Compound & Symmetry & Theory & m$_e$* [m_0] & experiment \\
\hline
SnO$_2$ & No. 87 & r²SCAN & 0.31 & SnO2 (rutile, P42/mnm): electron mass 0.24 m_e \\